Task: estimate the rev-vdW-DF2 result for the transition state for diffusion of H into the Ru(10-11) surface (the most weakly bound atom of an adsorbed layer of 10.6 H atoms/nm² (7 per cell), with the others left on the surface, between its most stable site up to 2.15 Å deep and that 2.15 to 4.3 Å deep).
Answer: vertical offset of H above the highest atoms of the clean substrate -2.12 Å, distance between H and the closest Ru atom 1.66 Å, distance from H to its nearest H neighbor in the adlayer 3.23 Å and QTAIM charge of H -0.19 e